{"formula": "cubic BaSnO3", "sg": "Pm-3m", "case": "substitutional lead impurity at the barium site (Pb_Ba), 1 in 7", "xc": "GGA-PBE", "remark": "doubtful: it includes the strain energy of another functional's geometry", "substitution energy [eV]": 4.12}